First-principles data

With PET-OMat-S (machine-learned potential), we obtain for Si substituting for As (next to 3 Ga and 1 In) in In3GaPAs3 [P3m1] (1 in 12) a substitutional energy of 1.09 eV.

With r2SCAN meta-GGA, we obtain for I substituting for Te (site 2 of 4) in CdHg₂Te₃ (cadmium mercury telluride) [Pmm2, #25] (1 in 12) (remark: doubtful) a substitutional energy of 0.15 eV.

Calculations on VMo₂O₈ (vanadium molybdenum oxide) [P3̄m1, #164] with DFT-LDA yield a magnetic moment per atom of 0.08 μB/atom.

Calculations on S substituting for P (site 2 of 2) in In6NP4As [R3] (1 in 8) with HSE06 hybrid DFT (remark: doubtful: it includes the strain energy of another functional's geometry) yield a substitutional energy of -0.05 eV.

Calculations on the neutral P vacancy (next to 2 Al and 2 In) in In₂Al₃P₂As₃ [Cm, #8] (30-atom cell) with r2SCAN meta-GGA (remark: doubtful) yield a total spin magnetic moment of the cell of 0.000 μB and a maximum local spin moment of 0.000 μB.

Calculations on Cl substituting for Se (site 3 of 3) in Cd4Se3Te [Pm] (1 in 12) with HSE06 hybrid DFT (remark: doubtful: it includes the strain energy of another functional's geometry) yield a substitutional energy of 0.78 eV.

Calculations on a nanosheet of PdSnSe₃ (palladium tin selenide) [P2₁/m, #11] (2 layers) with r2SCAN+D3(BJ)-ATM (remark: doubtful: the k-mesh, or the interpolation on it, may be too coarse) yield an electronic DOS in a window of about ±0.2 eV centered on the Fermi energy of 0.375 states/eV per atom.

Calculations on a (111) slab of PdTl₂Cl₆ (palladium thallium chloride) [Fm3̄m, #225] (11.2 Å film) with DFT-LDA yield a computed energy band gap of 1.33 eV.

Calculations on Pt substituting for Cu in wurtzite-stannite MgCu₂SiS₄ (25% Pt) with HSE06 hybrid DFT yield a computed maximum gap around the Fermi energy of 2.323 eV and a computed E_LUMO − E_HOMO of 0.000 eV. Experiment gives undoped MgCu2SiS4 (orthorhombic, Pmn21) a band gap of 3.2 eV.

With r2SCAN+rVV10, we obtain for a neutral Li interstitial in elpasolite-type K2LiFeF6 [Fm-3m] (30-atom cell) a total spin magnetic moment of the cell of 14 μB and a maximum local spin moment of 4.054 μB.

Calculations on a (001) slab of RbAgS₃ (rubidium silver sulfide) [C2/c, #15] (10.5 Å film) with r2SCAN meta-GGA yield an E_vac − E_CBM of 3.06 eV.

Calculations on a Ta₂Ni₂GeSi(010) slab [Pmc2₁, #26] (14.1 Å film) with GGA-PBEsol yield a vacuum work function of 4.33 eV.

Calculations on SrCa₃O₁₂ (strontium calcium oxide) [C2, #5] with r2SCAN meta-GGA yield a harmonic mean of the directional hole effective masses of 2.146 m_0 and an alloy formation enthalpy from the Aea2 parent compounds SrO₃ and CaO₃ of 2.270 meV per atom.

With PBEsol+D3(BJ), we obtain for NaLiH₂S₂ [C2, #5] a computed maximum gap around the Fermi energy of 3.239 eV and a computed E_LUMO − E_HOMO of 3.239 eV.

With vdW-DF3-opt2, we obtain for an InGa₂N₂As(010) slab [Imm2, #44] (7.3 Å film) a vacuum work function of 4.05 eV.

Calculations on the Mg-Ir-Ag compound Mg₃Ir₂Ag [P4/mmm, #123] with HSE06 hybrid DFT yield an electronic DOS in a window of about ±0.2 eV centered on the Fermi energy of 0.250 states/eV per atom.

Calculations on Zn substituting for Ga in Y-Pd-Ga compound YPd₃Ga₄ [P4/mmm, #123] (1 in 16) with r2SCAN+D3(BJ) yield a substitutional energy of 0.32 eV.

With MACE-MPA-0 (machine-learned potential), we obtain for the Rh-Ni compound Rh₆Ni₅ [P1̄, #2] a mean atomic volume of 12.9 Å3/atom.

Calculations on a (110) slab of MgCuP (magnesium copper phosphide) [F4̄3m, #216] (6.1 Å film) with N12-SX yield an E_vac − E_CBM of 3.25 eV.

With PBEsol+DMFT, we obtain for a (110) slab of Co-Pt compound CoPt₃ [Pmmm, #47] (8.8 Å film) a computed energy band gap of 0.00 eV.

Calculations on Sb substituting for Se (site 1 of 4) in Pt₅Se₈Te₂ [P1̄, #2] (1 in 16) with HSE06+D3(BJ) yield a substitutional energy of -0.16 eV.

With HSE06+D3, we obtain for a sheet of WMoS3Se [Pmn21] (2 layers) (remark: doubtful) an ionisation energy of 6.14 eV.

With HSE06 hybrid DFT, we obtain for P substituting for Sb (site 1 of 3) in Ga₂AlSb₃ (gallium aluminum antimonide) [Cc, #9] (16.7% P) a computed maximum gap around the Fermi energy of 1.020 eV and a computed E_LUMO − E_HOMO of 1.020 eV.

Calculations on the (10-10) surface of Y4Zn3Al [R-3m] (5.8 Å film) with DFT-LDA yield a vacuum work function of 2.78 eV.